orthorhombic Zr₃GeO₈ (Amm2); LDA; hole mass (harmonic mean over directions): 1.476 m_e
cubic perovskite PbZrO₃; mBJ; hole mass (harmonic mean over directions): 0.619 m_e
orthorhombic SiC₃ (Imm2), +1% uniaxial strain along [100]; PBEsol; hole mass (harmonic mean over directions): 0.535 m_e; energy relative to the unstrained cell: 1.515 meV/atom; uniaxial stress, positive in tension: 6.108 GPa
monoclinic W₄S₅Se₃ (Pm); PBE+D3(BJ); hole mass (harmonic mean over directions): 0.708 m_e